DFT results

formula, symmetry, case, method, IP [eV]
LaBrI2(110) slab, "P2_1/m, monoclinic", 11.6 Å film, r2SCAN+D4, 6.7
ordered Cd0.25Zn0.75O(100) slab, "I-42m, tetragonal", 4.7 Å film, PBEsol, 6.1